Computed values

r²SCAN predicts that AlGa2AsTeS2 (Cm, No. 8) has a bulk modulus B of 48 GPa.
GGA-PBEsol predicts that Fe3Al2Si (P63/mmc) has a bulk modulus B of 189 GPa.
r²SCAN gives Zn2CaCs2Se3S (Cm, No. 8) a bulk modulus B of 28 GPa.
PET-OMat-S (machine-learned potential) predicts that PdCa2 (P-62m, No. 189) has a bulk modulus B of 37 GPa.
PET-OMat-S (machine-learned potential) predicts that Sc8Si4TeSe3 (R-3m, No. 166) has a bulk modulus B of 71 GPa.
GGA-PBEsol gives Zn4SeTe3 (Cm) a bulk modulus B of 53 GPa.
rVV10 gives ZnPSeS2 (C2/m) a bulk modulus B of 32 GPa.
r²SCAN gives AlHgCdCuSe4 (I-4, No. 82) a bulk modulus B of 60 GPa.
PET-MAD-S 1.6 (machine-learned potential) predicts that Zr5BN4 (I4/m, No. 87) has a bulk modulus B of 221 GPa.
SevenNet-l3i5 (machine-learned potential) gives La6GeTe3S2 (C2/m) a bulk modulus B of 53 GPa.
EAM (force field) predicts that Ni3CoFe2 (P-3m1, No. 164) has a bulk modulus B of 155 GPa.
PET-OMat-S (machine-learned potential) predicts that Mg2YGa4 (C2/c) has a bulk modulus B of 57 GPa.